First-principles data

bare Ru(0001), reaction [C2H3O2]* + Ru(tmm)(CO)3 → [C2H3O2]Ru(tmm)(CO)2* + CO (Ru(tmm)(CO)3 = tricarbonyl(trimethylenemethane)ruthenium) at a full inhibitor layer of acetic acid (bound by AcOH → C2H3O2* + ½ H2; 7.6 per nm²), 1.57 nm² cell / rev-vdW-DF2//r2SCAN+rVV10 (remark: not checked against measurements; an unconfirmed saddle) / transition-state energy (relative to the separated reactants) 2.05 eV / activation barrier (from the adsorbed state) 2.35 eV
amorphous SiO₂ surface with an OH density of 4.1 nm⁻², reaction O-H* + MoF6 → O-MoF5* + HF at a full inhibitor layer of ethanol (bound by EtOH + OH* → C2H5O* + H2O; 3.4 per nm²), less one molecule per cell,, A = 1.45 nm² per cell / optB88-vdW//r2SCAN+rVV10 (remark: not checked against measurements; one patch of a glass that a learned potential made; the slab has a lower form) / transition-state energy (relative to the separated reactants) 0.31 eV / activation barrier (from the adsorbed state) 0.74 eV / reaction energy (from the separated reactants to the adsorbed products) 0.21 eV / reaction energy (from the separated reactants to the separated products) -0.12 eV
amorphous HfO₂ surface with an OH density of 6.7 nm⁻², reaction [C4H10O3P]H* + HfCl4 → [C4H10O3P]HfCl3* + HCl at a full inhibitor layer of butylphosphonic acid (bound by BuPO3H2 + OH* → PC4H10O3* + H2O; 3.3 per nm²), A = 1.19 nm² per cell / HSE06-D3(BJ)//r2SCAN+rVV10 (remark: not checked against measurements; an unconfirmed saddle; one patch of a glass that a learned potential made) / transition-state energy (relative to the separated reactants) -0.82 eV / activation barrier (from the adsorbed state) 0.54 eV
amorphous Al2O3 with 7.2 OH per nm², reaction Mo(CO)6 → Mo(CO)5* + CO at a full inhibitor layer of 1,3-dimethylimidazol-2-ylidene (bound by IMe → IMe*; 0.9 per nm²), 1.11 nm² cell / HSE06-D3(BJ)//r2SCAN+rVV10 (remark: not checked against measurements; one patch of a glass that a learned potential made; the slab has a lower form) / transition-state energy (relative to the separated reactants) 0.22 eV / activation barrier (from the adsorbed state) 1.15 eV / reaction energy (from the separated reactants to the adsorbed products) -0.45 eV / reaction energy (from the separated reactants to the separated products) -0.26 eV